Computed values

We ran DFT-HSE06 on a neutral P vacancy (site 1 of 2) in Ga3NPAs (P3m1) (48-atom cell) (remark: doubtful: a hybrid seldom loses a moment, so this one has probably kept a false state from its start) and found that its calculated gap between filled and empty levels is 0.000 eV, its net spin moment of the cell is 0.094 μB and its largest spin moment on one atom is 0.077 μB.
We ran DFT (LDA) on VHf3N4 (Pm-3m) (remark: not the ground state; doubtful: it includes the strain energy of another functional's geometry) and found that its energy of mixing from HfN and VN in the Fm-3m structure is 62.88 meV/atom.
When GaAl5Hf2 (C222) is calculated with MACE-MPA-0 (machine-learned potential), the bulk modulus is 116 GPa.
We ran HSEsol on a neutral Se vacancy (next to 3 In) in a sheet of InSe2 (24-atom cell) (remark: doubtful) and found that its ionization energy is 6.44 eV.
When the Ga4CuPt2Ba (10-10) surface (R-3m) (4.9 Å film) is calculated with r²SCAN+SOC, the work function is 3.83 eV.
When Zn substituting for Co in Co4NbSc (F-43m) (1 in 16) is calculated with r²SCAN+rVV10, the substitution energy is -0.08 eV.
We ran r²SCAN+D3(BJ)-ATM+SOC on the (001) surface of Sc3InN4 (Pmmn) (12.7 Å film) and found that its surface energy is 2.17 J/m2.
When Ga5As3Se3 (Pmm2) is calculated with HISS, the bulk modulus is 55 GPa.
When neutral antisite W on the Mo sublattice in MoW3S8 (P-6m2) (48-atom cell) is calculated with r²SCAN+D3(BJ), the mean outward shift of the defect site's first shell of neighbours is -0.001 Å and the largest shift of a host atom is 0.006 Å.
We ran DFT-HSE06 on Sb substituting for Al in manganese aluminum (P4/mmm) (1 in 16) and found that its density of states within about 0.4 eV of the Fermi level is 0.441 states/eV per atom, its spin polarisation near the Fermi level is -47.26 % and its largest spin moment on one atom is 3.493 μB.
We ran optB88-vdW on Sn substituting for Ti (7-fold site) in Ti5Se4 (I4/m) (1 in 15) (remark: doubtful: it includes the strain energy of another functional's geometry) and found that its substitution energy is 3.03 eV.
When a neutral Ba self-interstitial in SnBa5S6 (C2/m) (36-atom cell, from the pure elements) is calculated with PET-OMat-S (machine-learned potential), the defect formation energy is 0.06 eV.